[rev-vdW-DF2//r2SCAN+rVV10] MeOH adsorbed on bare rutile SnO2(110), non-dissociative adsorption, θ = 0.78 nm⁻² (remark: depends on the slab's thickness): adsorption energy (negative if bound) = -1.66 eV
[rev-vdW-DF2//r2SCAN+rVV10] monolayer h-BN, etch step ClF3(g) → ClF2 (near the surface, with no covalent bond to it) + F (on 1 B), where the ClF2 is held as an anion (ClF3 breaking its Cl-F bond), 1.35 nm² cell (remark: not checked against measurements): adsorption energy before reaction (negative if bound) = -0.44 eV, reaction energy (from the separated reactants to the product) = -0.25 eV
[harmonic transition-state theory on r2SCAN+rVV10//rev-vdW-DF2] reaction Ru(cymene)(tmm)* → Ru(cymene)* + tmm* on Ru(0001) precovered with 10.1 H per nm², 1.59 nm² cell, cymene: p-cymene, tmm: trimethylenemethane (remark: the same calculation in rev-vdW-DF2 missed its lab check on clean surfaces' barriers; the search may have missed a lower arrangement of the layer; the path may rise further; only an estimate, as no saddle converged; may be too fast, as any rise to the separated fragments isn't counted): log10 of the forward rate constant in s⁻¹ (200 °C) = 11.1, log10 of the forward rate constant in s⁻¹ (300 °C) = 11.4, log10 of the forward rate constant in s⁻¹ (400 °C) = 11.6
[r2SCAN-D4//PBE0-D3(BJ)] gas-phase reaction In(OH)2 → In(OH) + OH (remark: not checked against measurements): bond dissociation enthalpy at 298 K = 187.4 kJ/mol
[r2SCAN ΔSCF on r2SCAN+rVV10 geometries] a-Al2O3 with F coverage of 7.2 nm⁻², Al atom (bonded to 2 C, and to F of the surface) of intact adsorbed AlMe3, adsorption density 0.90 nm⁻² (remark: its lab check passed, but had no case like this; one small patch, and a learned potential made the glass; the surface is metastable, as it has a lower form; partly dissociated, with a bond stretched by over 18%; its calibration, in a metal, may not carry over; at best metastable, as a reacted form is lower; a bond of the surface opens): core-level Al 2p3/2 binding energy (from the vacuum level of the adsorbate-free surface, calibrated to one measured line) = 80.66 eV
[hybrid DFT (HSE06)] 4H-SiC, B_Si, at a hexagonal (h) Si lattice site, total spin moment 1 μB in the 0 charge state and 0 μB in the -1 charge state (remark: the carrier changes its orbital on the way; such barriers missed their lab check, and real ones can be far lower): classical capture barrier from the configuration-coordinate curves (electron capture at charge 0) = 1.40 eV
[r2SCAN+rVV10] wurtzite Ga0.75Sc0.25N with compensating vacancies on 2.08% of the cation sites and compensating vacancies on 2.08% of the N sites, stress-free, one quasi-random Ga35Sc12N47 cell: lattice constant a = 3.271 Å, lattice constant c = 5.208 Å
[transition-state theory on r2SCAN+rVV10] clean Mo(110) surface, Mo(CO)6 adsorbed on a full inhibitor layer of methanesulfonic acid (bound by MeSO3H → CH3SO3* + ½ H2; 5.9 per nm²), less one molecule per cell,, 1.54 nm² surface unit cell, gas-phase pressure of 10 Pa (remark: not checked against measurements; the reference layer relaxed to a lower form; with estimated vibrations): log10 of the equilibrium fractional coverage by the intact molecule, ignoring reactions (250 °C) = -8.9
[rev-vdW-DF2] CH4 adsorbed on Si-terminated CoSi2(111) (remark: this method missed its lab check): adsorption energy (negative if bound) = -0.12 eV
[DFT (LDA)] wurtzite Al0.75Sc0.25N with 16.7% Ga on the cation sublattice, (0001) film, +1% biaxial strain, one Al28Sc12Ga8N48 SQS, single-domain (remark: not checked against measurements): elastic constant C11 = 311 GPa, elastic constant C12 = 145 GPa, elastic constant C13 = 130 GPa, elastic constant C33 = 222 GPa, elastic constant C44 = 102 GPa
[r2SCAN+rVV10//rev-vdW-DF2] the reaction O2* → 2 O* on Rh(111) precovered with 6.0 Cl per nm², 1.01 nm² cell (remark: the same calculation in rev-vdW-DF2 missed its lab check on clean surfaces' barriers; the slab's lower magnetic state isn't used): activation barrier from the adsorbed reactant = 0.35 eV, reverse activation barrier from the separately adsorbed products = 2.56 eV, energy of the transition state less that on the clean surface, both relative to the gas = 0.74 eV
[DFT (r2SCAN)] monoclinic B4C in Cm, P_i (remark: this charge state isn't settled): distance from the P atom to its nearest neighbour, C (charge +3) = 1.64 Å, distance from the P atom to its nearest neighbour, C (charge +2) = 1.82 Å, distance from the P atom to its nearest neighbour, B (charge 0) = 1.83 Å, distance from the P atom to its nearest neighbour, B (charge -1) = 1.82 Å, distance from the P atom to its nearest neighbour, B (charge -3) = 1.80 Å
[RPBE] asymmetric 52.2° grain boundary (3 -4 0)/(2 -11 10) (Σ75) in bcc Ta (remark: not checked against measurements; may depend on the cell's size): grain boundary energy = 1.2 J/m²
[optB88-vdW//rev-vdW-DF2] monoclinic Ir2Al9 in P2_1/c: harmonic enthalpy of formation at 298 K = -0.553 eV/atom
[HSE06-D3(BJ)//r2SCAN+rVV10] non-crystalline Si3N4 with 4.3 surface NH2 and 4.3 surface NH per square nanometer, reaction N-H* + Ru(EtCp)2 → N-Ru(EtCp)* + EtCpH (Ru(EtCp)2 = bis(ethylcyclopentadienyl)ruthenium) at a full inhibitor layer of acetic acid (bound by AcOH + NH2* → C2H3O2* + NH3; 4.3 per nm²), less one molecule per cell,, cell footprint 1.16 nm² (remark: not checked against measurements; its edge-sharing tetrahedra may be unusually reactive; one patch of a glass that a learned potential made; the separated products may be too high; the slab has a lower form): reaction energy (from the separated reactants to the separated products) = 2.73 eV
[ωB97M-V//ωB97X-D3(BJ)] intermediate of the gas-phase oxidative addition Rh(acac) + SiH2Cl2 → Rh(SiH2Cl)(acac)Cl, triplet, with both the old and the new bonds, off the path; acac: acetylacetonate (remark: not checked against measurements; a ground state's spin is unsure): enthalpy at 298 K relative to the separated reactants = -112.7 kJ/mol